transition-state theory on optB88-vdW//r²SCAN+rVV10 gives the reaction [C4H10O3P]* + Ru(tmm)(CO)3 → [C4H10O3P]Ru(tmm)(CO)2* + CO (Ru(tmm)(CO)3 = tricarbonyl(trimethylenemethane)ruthenium) at a full inhibitor layer of butylphosphonic acid (bound by BuPO3H2 + OH* → PC4H10O3* + H2O; 3.3 per nm²), less one molecule per cell, on amorphous HfO2 surface bearing 6.7 OH groups per nm² (supercell area 1.19 nm², p_gas = 10 Pa) (remark: not checked against measurements; an unconfirmed saddle; one patch of a glass that a learned potential made; with estimated vibrations) an activation energy for reaction out of the adsorbed state from the Arrhenius equation at 250 °C of 1.83 eV, a log10 of the rate constant from the adsorbed state in s⁻¹ at 250 °C of -4.4, a log10 of the reverse rate constant in s⁻¹ at 250 °C of 9.4 and a log10 of the reactive uptake coefficient at 250 °C of -12.4.
r²SCAN+rVV10 gives the reaction In (adatom) + Ga (top layer) → In (top layer) + Ga (adatom) (incorporation of an adatom) on clean GaAs(110) (1.35 nm² cell) (remark: not checked against measurements) an energy of incorporation, negative when favorable of 0.43 eV.
RPBE-D3//r²SCAN+rVV10 gives ZrCp(NMe2)3 adsorbed on bare rutile TiO2(110) (adsorbed as the whole molecule, 0.87 per square nanometre) (remark: not checked against measurements; depends on the slab's thickness; at best metastable, as a reacted form is lower in r2SCAN+rVV10) a ΔE_ads (negative means binding) of -1.46 eV.
r²SCAN + SOC gives bcc W (DFT-r2SCAN optimised crystal structure) a ρ₀ × λ, isotropic constant electron mean free path of 10.2 ×10⁻¹⁶ Ω m².